At the PBEsol ΔSCF on r2SCAN+rVV10 geometries level, an F atom (bonded to Al of the surface) of reacted hexafluorobutadiene (split into 2 × F (on Al) and C4F4 (on Al and Ni)) on bare NiAl(110) (coverage 1.08 per nm²) (remark: not checked against measurements; other products may be lower) shows an EB(F 1s) plus adsorbate-free surface work function, minus EB of F bonded to C in gaseous C₄F₆ (F–C 1.31 Å) of -6.58 eV.
According to PBEsol ΔSCF on r2SCAN+rVV10 geometries, an F atom (bonded to Al of the surface; accepting an H bond from O) of reacted HF (split into F (on Al) and H2O (with OH from the slab, with no bond to the surface)) on OH-terminated α-Al₂O₃(0001) with terminal and bridging OH densities of 5.1 and 5.1 nm⁻², respectively (θ = 0.73 nm⁻²) (remark: not checked against measurements; other products may be lower) has an EB(F 1s) − EB(F 1s, F bonded to H in HF gas) of -3.34 eV.
According to PBEsol ΔSCF on r2SCAN+rVV10 geometries, an F atom (in F5W; bonded to W) of the adsorbed product of the step O-H* + WF6 → O-WF5* + HF on hydroxylated wurtzite ZnO(101̄0) bearing terminal OH, bridging OH and H₂O at 3.0, 3.0 and 3.0 per nm² respectively (θ = 0.75 nm⁻²) (remark: not checked against measurements; the product may have lower forms; less sure, as electrons probably drifted into a level that the hole pulls down) has an EB(F 1s) − EB(F 1s, F bonded to W in WF₆ gas) of -3.63 eV.
According to PBEsol ΔSCF on r2SCAN+rVV10 geometries, an F atom (bonded to Hf of the surface; F-surface Hf 1.97 Å) of reacted NF3 (split into NO (with O from the slab, on O) and 3 × F (on Hf)) on monoclinic HfO₂(001) hydroxylated to 7.6 bridged OH groups/nm² (θ = 0.95 nm⁻²) (remark: not checked against measurements; other products may be lower) has an EB(F 1s) − EB(F 1s, F bonded to N in NF₃ gas) of -6.12 eV.
At the PBEsol ΔSCF on r2SCAN+rVV10 geometries level, an F atom (bonded to Cl, and to Ti of the surface) of intact adsorbed ClF3 on hydroxylated anatase TiO₂(001) at a terminal OH coverage of 4.7 nm⁻² (θ = 0.78 nm⁻²) (remark: not checked against measurements; the real surface's full reconstruction is left out; partly dissociated, with a bond stretched by over 18%; less sure, as electrons probably drifted into a level that the hole pulls down) shows a F 1s BE shift from the 3-atom average of F bonded to Cl in gas-phase ClF₃ of -1.73 eV.
At the r2SCAN ΔSCF on r2SCAN+rVV10 geometries level, an F atom (bonded to Ta of the surface; F-surface Ta 1.91 Å; one of 3 alike) of reacted hexafluorobutadiene (split into C4F2 (on N and Ta) and 4 × F (on Ta)) on distorted cubic TaN(100) without adsorbates (θ = 0.65 nm⁻²) (remark: not checked against measurements; the thin slab distorts; the surface is metastable, as it has a lower form; the slab is probably too thin, so it may be 0.4 eV off; other products may be lower) shows a ΔEB(F 1s) + Φ(adsorbate-free surface), relative to the average over 6 F bonded to C in gaseous C₄F₆ of -6.95 eV, an initial-state part of the F 1s shift (relative to F bonded to C in gaseous C4F6, a mean over 6 such atoms, after adding the adsorbate-free surface's work function) of -3.77 eV and a final-state (screening) part of the F 1s shift (relative to F bonded to C in gaseous C4F6, a mean over 6 such atoms, after adding the adsorbate-free surface's work function) of -3.18 eV.
According to r2SCAN ΔSCF on r2SCAN+rVV10 geometries, an F atom (bonded to C, and to W of the surface) of intact adsorbed hexafluoroacetylacetone (enol) on bare W(110) slab (θ = 0.88 nm⁻²) (remark: not checked against measurements) has a core-level F 1s binding-energy shift (relative to F bonded to C in gaseous Hhfac, a mean over 3 such atoms, after adding the adsorbate-free surface's work function) of -2.32 eV, an initial-state part of the F 1s shift (relative to F bonded to C in gaseous Hhfac, a mean over 3 such atoms, after adding the adsorbate-free surface's work function) of 0.36 eV and a final-state (screening) part of the F 1s shift (relative to F bonded to C in gaseous Hhfac, a mean over 3 such atoms, after adding the adsorbate-free surface's work function) of -2.68 eV.
At the HSE06 ΔSCF on r2SCAN+rVV10 geometries level, an F atom (in F2Si; bonded to Si; one of 2 alike) of reacted SiF2 (turned into CH3F2Si (with CH3 from the slab, on Si)) on low-cristobalite SiO₂ (101) facet carrying trimethylsilyloxy groups at 2.4/nm² and OH at 2.4/nm² (θ = 0.61 nm⁻²) (remark: not checked against measurements; one of several forms of this termination; other products may be lower) shows an EB(F 1s) − EB(F 1s, F bonded to Si in SiF₂ gas) of -1.84 eV.